Computed values

DFT-HSE06 predicts that an iron atom occupying a silicon lattice site in 4H-carborundum (4H polytype, charge -1, spin 5/2, on the hexagonal site of Si, about C3v symmetry, nucleus: C with 4 Si at 1.87 to 1.89 Å, 4.77 Å from the atom with the most spin, mean of 6 alike) has a ¹³C isotropic hyperfine parameter a_iso of 1.73 MHz, a ¹³C anisotropic hyperfine parameter b (A∥ = a + 2b) of 0.47 MHz, a Voronoi spin population of the atom of 0.014 electrons, a l = 0 projected spin population in the atom's PAW sphere of 0.002 electrons and a local p-channel spin population (PAW-sphere projection) of 0.008 electrons.